Computed values

When Mo$_5$Ge$_3$ in I4/mcm, tetragonal (face: (1 1 0), rich: Ge) is calculated with DFT (r2SCAN), the E$_{surf}$ of the energetically preferred (110) termination in the Ge-rich limit is 1.31 J m-2 and the work function Φ of the lowest-energy (110) surface termination at the Ge-rich limit is 4.77 eV.